First-principles data

In$_{2}$Te in C2/m, no. 12
functional: DFT-PBEsol
unit cell dimension a: 12.94 Å
unit-cell parameter b: 4.348 Å
lattice parameter c: 6.279 Å
calculated density: 6.717 g/cm^3
avg. NN distance r$_{NN}$: 3.044 Å
cell angle beta (conventional cell): 90.86 deg
experimental value: In2Te (phase not stated): density 6.47 g/cm³